Simulation summary

Task: estimate the HSE06 hybrid DFT result for a neutral O vacancy (site 1 of 6) in TaNbO5 (space group C2) (28-atom cell).
Answer: calculated widest DOS gap near the Fermi level EF 3.041 eV and calculated energy separation between the highest filled and lowest empty states 1.045 eV

Q: What does HSE06 hybrid DFT give for substitutional Zn on the Fe site (Zn_Fe) in Cs4Fe2O5 (space group No. 15) (substitution level 1/8) (remark: not the ground state; doubtful)?
A: The calculated widest DOS gap near the Fermi level EF is 1.687 eV.

Task: estimate the HSE06 hybrid DFT result for Pb3CdSnS5 (space group No. 8).
Answer: calculated widest DOS gap near the Fermi level EF 0.825 eV and calculated energy separation between the highest filled and lowest empty states 0.825 eV

Q: What does DSH give for RbMg4Sb3 (space group No. 166)?
A: The calculated widest DOS gap near the Fermi level EF is 1.573 eV and the calculated energy separation between the highest filled and lowest empty states is 1.573 eV.

Task: estimate the r2SCAN+rVV10 result for MgB4 (space group No. 62).
Answer: calculated widest DOS gap near the Fermi level EF 0.444 eV and calculated energy separation between the highest filled and lowest empty states 0.444 eV

Q: What does RS-DDH give for substitutional P on the Se site (P_Se) (site 1 of 4) in 4M-YSeF (12.5% P-doped)?
A: The calculated widest DOS gap near the Fermi level EF is 1.717 eV and the calculated energy separation between the highest filled and lowest empty states is 0.000 eV.

Task: estimate the HSE06 hybrid DFT result for a neutral vacant Si site (Va_Si) in Mg2GeSiO6 (space group No. 14) (40 atoms per supercell).
Answer: calculated widest DOS gap near the Fermi level EF 4.032 eV, calculated energy separation between the highest filled and lowest empty states 0.963 eV, net spin magnetisation per cell 4 μ_B and largest atomic spin magnetic moment 0.653 μ_B

Q: What does HSE06 hybrid DFT give for In7AlP4As4 (space group No. 35)?
A: The calculated widest DOS gap near the Fermi level EF is 1.109 eV and the calculated energy separation between the highest filled and lowest empty states is 1.109 eV.